{"compound": "Ge3C", "space_group": "P3m1, No. 156", "method": "r2SCAN+D3(BJ)", "DOS near E_F (about ±0.2 eV) [states/eV per atom]": 0.142}
{"compound": "Si2VMo2N5", "space_group": "R3m, No. 160", "system": "+0.75% uniaxial strain along [0001]", "method": "PBEsol", "DOS near E_F (about ±0.2 eV) [states/eV per atom]": 0.423, "energy difference ΔE with respect to the unstrained lattice [meV/atom]": 0.884, "uniaxial stress σ (positive in tension) [GPa]": 4.309}
{"compound": "Ge3Si2C", "space_group": "Imm2, No. 44", "method": "revTPSS", "DOS near E_F (about ±0.2 eV) [states/eV per atom]": 0.092}
{"compound": "TiNiSi2", "space_group": "P4/mmm", "system": "-3% biaxial strain in the (001) plane", "method": "LDA", "DOS near E_F (about ±0.2 eV) [states/eV per atom]": 0.509, "energy difference ΔE with respect to the unstrained lattice [meV/atom]": 22.41, "mean in-plane stress σ_∥ (positive = tensile) [GPa]": -10.89}
{"compound": "TiVSi4", "space_group": "F222, No. 22", "system": "-3.6% biaxial strain in the (100) plane, other dimensions held", "method": "PBE", "DOS near E_F (about ±0.2 eV) [states/eV per atom]": 0.283, "energy difference ΔE with respect to the unstrained lattice [meV/atom]": 50.36, "mean in-plane stress σ_∥ (positive = tensile) [GPa]": -18.11}
{"compound": "niobium nitride", "space_group": "P6_3mc, No. 186", "method": "LDA", "DOS near E_F (about ±0.2 eV) [states/eV per atom]": 0.295, "average electron speed at the Fermi level [10⁵ m/s]": 3.149}
{"compound": "AgIn", "space_group": "P-3m1, No. 164", "system": "+1% biaxial strain in the (0001) plane", "method": "r2SCAN+SOC", "remark": "doubtful: the k-mesh, or the interpolation on it, may be too coarse", "DOS near E_F (about ±0.2 eV) [states/eV per atom]": 0.353, "average electron speed at the Fermi level [10⁵ m/s]": 9.733}
{"compound": "NbMoCN", "space_group": "P3m1", "method": "AM05", "DOS near E_F (about ±0.2 eV) [states/eV per atom]": 0.292}
{"compound": "CoCu2Al", "space_group": "P2/m, No. 10", "method": "PBE", "DOS near E_F (about ±0.2 eV) [states/eV per atom]": 0.566, "average electron speed at the Fermi level [10⁵ m/s]": 3.794}
{"compound": "rock-salt cadmium telluride", "method": "LDA", "DOS near E_F (about ±0.2 eV) [states/eV per atom]": 0.478, "average electron speed at the Fermi level [10⁵ m/s]": 5.569}
{"compound": "CaPd2P2", "space_group": "I4/mmm, No. 139", "method": "PBE", "DOS near E_F (about ±0.2 eV) [states/eV per atom]": 0.359}
{"compound": "Ti2CN", "space_group": "R-3m, No. 166", "system": "+3% biaxial strain in the (0001) plane, other dimensions held", "method": "PBE", "DOS near E_F (about ±0.2 eV) [states/eV per atom]": 0.356, "average electron speed at the Fermi level [10⁵ m/s]": 5.547, "energy difference ΔE with respect to the unstrained lattice [meV/atom]": 32.64, "mean in-plane stress σ_∥ (positive = tensile) [GPa]": 17.31}
{"compound": "Ba3Sn3SiGe2", "space_group": "R32, No. 155", "method": "SCAN", "DOS near E_F (about ±0.2 eV) [states/eV per atom]": 0.441}
{"compound": "Ag", "space_group": "R-3m", "method": "MS2", "DOS near E_F (about ±0.2 eV) [states/eV per atom]": 0.282, "average electron speed at the Fermi level [10⁵ m/s]": 12.91}
{"compound": "Sn5Bi3", "space_group": "R3m", "method": "PBEsol", "DOS near E_F (about ±0.2 eV) [states/eV per atom]": 0.505}
{"compound": "MoCoSi", "space_group": "P-62m, No. 189", "system": "+1.5% uniaxial strain along [11-20]", "method": "LDA", "DOS near E_F (about ±0.2 eV) [states/eV per atom]": 1.135}